Computed values

tetragonal Sc<sub>3</sub>Pd<sub>2</sub>Zn(110) (P4/mmm), 9.3 Å film by HSE06 => calculated bandgap 0.0 eV
monoclinic Sr<sub>3</sub>In<sub>2</sub>As<sub>4</sub>(110) (C2/m), 12.1 Å film by rev-vdW-DF2 => calculated bandgap 0.7 eV
La2AgSi3 (P-6m2), (11-20) surface, 4.2 Å film by HSE06 => calculated bandgap 0.0 eV
Mg<sub>3</sub>YCu<sub>3</sub>, thin film exposing the (0001) face, about 9 Å thick (on the ordered crystal's own axes) by GGA-PBEsol => calculated bandgap 0.0 eV
monoclinic SnNi<sub>2</sub>SeS<sub>2</sub> (C2/m) by LDA => calculated bandgap 0.0 eV
hexagonal MgYZn (P-62m) by BLYP => calculated bandgap 0.0 eV
MoCr<sub>8</sub>, thin film exposing the (101) face, about 8 Å thick ({310} on the underlying cubic axes) by HSE06 => calculated bandgap 0.0 eV
orthorhombic HgNO<sub>3</sub>I (Pnma), ultrathin sheet, 2 layers by r²SCAN => calculated bandgap 2.7 eV